First-principles data

1. MgO, nearest-neighbor Ti_Mg–Al_Mg pair, charge 0, spin 3/2, about C2v symmetry, nucleus: O with 5 Mg at 2.00 to 2.10 Å and 1 Ti at 2.23 Å, 2.23 Å from the atom with the most spin, mean of 2 alike, the lower in isotropic coupling's size of 2 such: PBEsol on HSE06 geometries (remark: not a gapped ground state in this method) a_iso(¹⁷O) -5.45 MHz, ¹⁷O anisotropic HFCC A_aniso (A∥ = A_iso + 2A_aniso) 1.22 MHz, eQV_zz/h at the ¹⁷O nucleus -0.05 MHz, net unpaired spin inside the atomic Voronoi polyhedron 0.065 electrons
2. monoclinic HfO2, point defect Ba_Hf: DFT-r2SCAN (remark: this charge state isn't settled) Ba dopant offset from the lattice site at q = +2 0.71 Å, Ba dopant offset from the lattice site at q = 0 0.53 Å
3. non-crystalline In–Ga–Zn oxide with [In]:[Ga]:[Zn] = 2:1:2, O atom (neighbours Ga at 1.84 Å (which has 4 O), Zn at 1.97 Å (3 O), In at 2.08 Å (4 O); 2.7 Å from the defect) at an O vacancy holding one H (charge +1; as H on metal; the missing O was bonded to 2 In and 1 Zn; nearest metals In at 2.0 Å, Zn at 2.1 Å, In at 2.1 Å, Zn at 2.9 Å and Ga at 3.6 Å): HSE06 on r2SCAN geometries (remark: such values missed their lab check; a learned potential made the glass) oxygen-17 quadrupolar coupling C_Q 5.44 MHz, quadrupole asymmetry parameter η 0.67
4. displacement of one H2O from [Cr(H2PO4)(H2O)5]²⁺(aq) by H2PO4⁻(aq) to form [Cr(H2PO4)2(H2O)4]⁺(aq), ligand, in any protonation state: phosphate: ωB97M-V/SMD//B3LYP-D4 with no outer waters (remark: this method missed its lab check; the method's mean absolute error on like measurements is 9.3 log units) log10 K_assoc at T = 25 °C 12.2, standard molar Gibbs energy of reaction at 25 °C -69.8 kJ/mol